Task: estimate the DFT (r2SCAN) result for lanthanum aluminum germanide (La2AlGe) (No. 38).
Answer: ΔE_hull 31 meV/atom, cohesive energy per atom 4.58 eV atom⁻¹, density of states at the Fermi level 0.42 per eV per atom, γ_band 3.96 mJ/(mol K²) and ρ 5.57 g/cm3

Task: estimate the r2SCAN+rVV10 with HSE06 band edges result for a H interstitial defect in Ba3Sb2O (No. 55) (in the growth limit that most favours this defect).
Answer: formation energy at the VBM for charge state +1 -0.02 eV

Task: estimate the r2SCAN+U result for Mg2FePtO6 (R3).
Answer: root-mean-square displacement of Mg along one axis at 298 K 0.073 Å, root-mean-square displacement of Fe along one axis at 298 K 0.066 Å, root-mean-square displacement of Pt along one axis at 298 K 0.051 Å and root-mean-square displacement of O along one axis at 298 K 0.073 Å

Q: What does r2SCAN+rVV10 shifted to the HSE06 gap give for C12H20N6O8S2Zn (No. 12)?
A: The Abbe number V_d is 12.

Task: estimate the DFT (r2SCAN) result for intermetallic CaIr2Ga2 (No. 139).
Answer: Ir quadrupolar coupling constant C_Q (absolute value) 474 MHz and maximum iridium nuclear quadrupole resonance (NQR) frequency 237 MHz

Task: estimate the r2SCAN shifted to the HSE06 gap result for Au3PoO6 (No. 12).
Answer: RI at 589 nm 1.40

Q: What does r2SCAN+SOC give for Sb2S3 (P-1)?
A: The intrinsic electrical conductivity divided by the relaxation time at 900 K is 4e-05 ×10¹⁸ per Ω m s.

Q: What does r2SCAN+U give for rubidium cobalt gold oxide (Rb2CoAuO4) (No. 38)?
A: The V_zz(Au) is -21.1 ×10²¹ V/m² and the asymmetry parameter η of the Au EFG tensor is 0.84.

Q: What does r2SCAN with HSE06 band edges give for a Nb dopant on a Ti site in Sr2TiO3F2 (No. 129) (in the growth limit that most favours this defect) (remark: further charges may be stable)?
A: The midgap formation energy is -0.94 eV.

Q: What does r2SCAN+rVV10 with HSE06 band edges give for a Ba-on-Bi antisite defect in barium bismuth oxide (BaBi2O4) (No. 12) (4i, frac. coords. 0.1 0 0.81, growth conditions minimizing the defect's E_form) (remark: further charges may be stable)?
A: The formation energy at the VBM for charge state 0 is 1.86 eV and the formation energy at the VBM for charge state -1 is 3.19 eV.

Task: estimate the HSE06+SOC result for Ba3Ta2S8 (P2/m).
Answer: ratio of electrical conductivity to relaxation time along the highest-conductivity axis at 600 K without doping 1e-05 ×10¹⁸ per Ω m s, intrinsic conductivity per relaxation time σ/τ at 600 K along the second most conductive axis 6e-06 ×10¹⁸ per Ω m s and smallest eigenvalue of the σ/τ tensor at zero doping and 600 K 4.8e-06 ×10¹⁸ per Ω m s

Q: What does HSE06+SOC give for hole-type charge carriers in lithium copper oxide (Li3CuO3) (No. 136) (remark: The holes are so heavy that they may hop rather than move in bands, which the calculation assumes)?
A: The S (900 K, doping 1e+18 cm⁻³) is 890 μV/K, the S (900 K, doping 1e+19 cm⁻³) is 692 μV/K, the S (900 K, doping 1e+20 cm⁻³) is 494 μV/K and the S (900 K, doping 1e+21 cm⁻³) is 295 μV/K.